- Cr₂InAlO₈ (P-3m1, No. 164): HSE06 (remark: doubtful) CBM effective mass 1.50 m_e
- Cs5LiSbAs (R3m): r2SCAN CBM effective mass 0.21 m_e
- Li2CuTaSe2S2 (Fmm2): PBEsol CBM effective mass 0.55 m_e
- CsCuC2 (P4/mmm), on the lattice of RbCuC2: PBEsol CBM effective mass 0.40 m_e
- KLiZn3O4 (Cm): PBEsol CBM effective mass 0.28 m_e
- Ta₂AlScO₈ (P2, No. 3): PBEsol CBM effective mass 1.82 m_e
- Sc₂S₂Se (Immm, No. 71): GLLB-SC CBM effective mass 0.50 m_e
- C₈H₆BrN (P-1, No. 2): r2SCAN+D3(BJ) CBM effective mass 3.41 m_e